First-principles data

Crystal, Case, Theory, Remark, Result
one additional O atom incorporated in an amorphous Ti₆₀Ni₄₀ matrix, "without quantum tunnelling, averaged across cells", RPBE + harmonic transition-state theory on rescaled r2SCAN geometries and vibrations, not checked against measurements; for H in metallic glasses such barriers are mostly above the measured ones; a learned potential made the glass; may be off by several orders of magnitude, decadic logarithm of the 25 °C diffusion constant in m²/s -39.4; decadic logarithm of the 100 °C diffusion constant in m²/s -32.8; decadic logarithm of the 400 °C diffusion constant in m²/s -21.1
monoclinic P21/c Hf₀.₇₅Zr₀.₂₅O₂ doped with 6.25% Ti on the cation sites, "cell and ions relaxed to zero stress, single Hf₂₃Zr₇Ti₂O₆₄ SQS cell", r2SCAN, -, "mean static k value at fixed strain 19.4; ε_min^S (static, smallest principal value) 15.7; median principal value of the static relative permittivity tensor, constant strain 20.2; highest principal component of the static clamped-strain permittivity 22.5"